Calculated properties

Compound & Case & Functional & Remark & Log10 of the reaction probability per collision from the gas (300 °C, if the layer doesn't block it) \\
\hline
*HCOOH → *COOH + *H on CH3*-precovered Ru(0001), 5.9 CH3* nm⁻² & simulation cell of 1.02 nm² in the surface plane & harmonic transition-state theory on r2SCAN+rVV10//rev-vdW-DF2 & the same calculation in rev-vdW-DF2 missed its lab check on clean surfaces' barriers; any barrier to entering the layer is left out & -0.1 \\
the reaction (CH3)2NNH2* → CH3N(CH2)NH2* + H* on Rh(111) precovered with 1.9 acac per nm² & 1.57 nm² cell, acac: acetylacetonate & harmonic transition-state theory on optB88-vdW//rev-vdW-DF2 & the same calculation in rev-vdW-DF2 missed its lab check on clean surfaces' barriers; the barrier may be too high, as the path starts above the reactants' lowest state; any barrier to entering the layer is left out; may be too fast, as any rise to the separated fragments isn't counted & 0.0 \\